DFT results

We ran r2SCAN on orthorhombic Al10Si2O19 (Cmc21) and found that its mean atoms-in-molecules (AIM) charge on Al is 2.58 e, its mean atoms-in-molecules (AIM) charge on Si is 3.32 e and its mean atoms-in-molecules (AIM) charge on O is -1.71 e.
We ran r2SCAN on rhombohedral La3MgPd8 (R3m) and found that its absorption cross section per unit volume of a small sphere in water from 400 to 700 nm is 15 μm²/μm³ and its absorption cross section per unit volume of a small sphere in water from 700 to 1350 nm is 4.9 μm²/μm³.
When Sr2ZnTeS5 (Cmc21) is calculated with r2SCAN shifted to the HSE06 gap, the computed absorption edge offset above E_g is 0.62 eV, the lowest photon energy with direct absorption coefficient α_dir ≥ 10 μm⁻¹ is 2.36 eV, the direct optical absorption coefficient α at λ = 589 nm is 4.8 per μm and the photovoltaic efficiency limit of a 0.5 μm film from direct optical transitions is 17.1 %.
We ran r2SCAN+U on orthorhombic Mn2UNpO8 (Cmmm) and found that its formation energy is -2.84 eV atom⁻¹.
When tetragonal TaRh5Ga4 (P4/mmm) is calculated with r2SCAN, the bulk modulus K is 224 GPa.
We ran r2SCAN on monoclinic Sr2Ti6O11N2 (Cm) and found that its density of states effective mass for electrons is 2.7 m₀, its CB effective density of states at 300 K is 1.1e+20 cm^-3, its splitting between the lowest and second-lowest conduction bands is 0.26 eV, its hole effective mass is 12 m₀, its density of states effective mass of holes is 14 m₀ and its valence band effective density of states N_v at 300 K is 1.2e+21 cm^-3.
We ran r2SCAN+U on NaUF5 (P21/c) and found that its spontaneous magnetization is 0.17 T.
We ran r2SCAN on orthorhombic La2US5 (Pnma) and found that its m_e* along b is 0.92 m₀, its electron effective mass along a is 1.2 m₀ and its m_e* along c is 1.5 m₀.
When monoclinic PbHf(AsO4)2 (C2/m) is calculated with r2SCAN, the NN As–O separation is 1.65 angstrom, the NN Hf–O separation is 2.02 angstrom and the NN Pb–O separation is 2.57 angstrom.
We ran r2SCAN+rVV10 shifted to the HSE06 gap on triclinic C8H26Br6O4S4Te (P-1) and found that its lowest photon energy with direct absorption coefficient α_dir ≥ 1 μm⁻¹ is 3.42 eV, its computed absorption edge offset above E_g is 0.06 eV, its lowest photon energy with direct absorption coefficient α_dir ≥ 10 μm⁻¹ is 3.44 eV, its direct optical absorption coefficient α at λ = 589 nm is 0.00 per μm and its photovoltaic efficiency limit of a 0.5 μm film from direct optical transitions is 1.6 %.
When orthorhombic Cu2MnTe4 (Imma) is calculated with r2SCAN, the computed electronic band gap is 0.00 eV.
When tetragonal LaYAg2Bi4 (P4mm) is calculated with r2SCAN+rVV10, the V/N is 27.0 A^3/atom.